Simulation summary

Within MACE-MPA-0 (machine-learned potential), Mg₂Zr₂Zn in I4/mmm is found to have an elastic constant C44 of 57.92 GPa, a Poisson's ratio (Hill average) of 0.287, a longitudinal speed of sound in a polycrystal of 4.582 km/s, a transverse speed of sound in a polycrystal of 2.504 km/s and an elastic Debye temperature of 303.1 K.
LiCdP in R3̄m was studied in SCAN, where its formation energy equals -0.51 eV per atom.
Within r²SCAN, Ti3Sn in Pm-3m (-0.5% uniaxial strain along [111]) is found to have a calculated band gap of 0.00 eV.
InGa3P2Bi2 in P-4m2 was studied in LDA, where its density of states within about 0.2 eV of the Fermi level equals 0.137 states/eV per atom.
NaSbTe₂ in R3m was studied in r²SCAN, where its volume equals 32.3 Å³ per atom.
PdPtGe in F-43m was studied in PBEsol+DMFT, where its largest lasting moment of a d shell in the paramagnet equals 0.024 μB, its largest instantaneous moment of a d shell equals 0.748 μB and its mass enhancement of the quasiparticles equals 1.015.
Within TPSS, NbNiSn in F4̄3m is found to have a formation energy of -0.15 eV per atom.
AuGaSSe in P6₃mc was studied in r2SCAN+D3(BJ), where its lowest optical phonon at the zone centre (negative if imaginary) equals 10.96 cm⁻¹.
L10 TaIr was studied in PET-OMat-S (machine-learned potential), where its formation energy equals -0.59 eV per atom.
Within LAK, MnS₂ in P3̄m1 is found to have a magnetic moment of 1.00 μB per atom.
Ga₃PAsSb in Cm was studied in CAM-B3LYP, where its calculated band gap equals 3.57 eV.
BiFeB₂O₆ in R3̄ was studied in PET-OMat-S (machine-learned potential) (remark: not the ground state; without LO-TO splitting), where its highest zone-center phonon equals 1190 cm⁻¹.
Pd₃TeS₃Se₂ in P3m1 (in the unit cell of Pt₃TeS₃Se₂) was studied in HSEsol, where its calculated band gap equals 0.00 eV.
YTiHfIr₂ in I4̄m2 was studied in PET-OMat-S (machine-learned potential), where its shear modulus (Hill average) equals 31.52 GPa, its Young's modulus (Hill average) equals 87.90 GPa, its elastic constant C11 equals 174.1 GPa, its elastic constant C12 equals 119.9 GPa, its elastic constant C13 equals 117.2 GPa and its elastic constant C33 equals 193.0 GPa.
WPt₂Cu in Cmmm was studied in HSE06, where its calculated band gap equals 0.00 eV.
Within PBEsol, NbWV₄ in F4̄3m (in the unit cell of MnWV₄) (remark: without LO-TO splitting) is found to have a highest zone-center phonon of 461 cm⁻¹.
Within r2SCAN+rVV10+SOC, BaSrSc₄In₂Ga₂ in Amm2 is found to have a density of states within about 0.2 eV of the Fermi level of 1.004 states/eV per atom.
Within PBEsol, Sr₃CaTa₂O₉ in P3̄m1 is found to have a volume of 14.0 Å³ per atom.
Y₂Ga₂AlN₅ in R3m was studied in PET-OMat-S (machine-learned potential), where its shear modulus (Hill average) equals 44.31 GPa, its Young's modulus (Hill average) equals 119.2 GPa, its elastic constant C11 equals 211.7 GPa, its elastic constant C12 equals 76.04 GPa, its elastic constant C13 equals 73.76 GPa and its elastic constant C33 equals 288.9 GPa.
Within PBEsol, Y2AsTe in R3m is found to have a formation energy of -1.53 eV per atom.
Within GFN1-xTB (tight binding), AlP in P4₂/mnm is found to have a volume of 22.5 Å³ per atom.
Within PBEsol, NbGaF₆ in P312 (+1.6% equibiaxial strain in (0001)) (remark: doubtful) is found to have a lattice constant a of 5.707 Å and a lattice constant c of 5.368 Å.
Within PBEsol, BaSrFeTaO₆ in F4̄3m (remark: not the ground state) is found to have a bulk modulus of 159 GPa.
K₂TlVSe₄ in I4̄2m (P = 0.5 GPa) was studied in r²SCAN, where its calculated band gap equals 1.47 eV.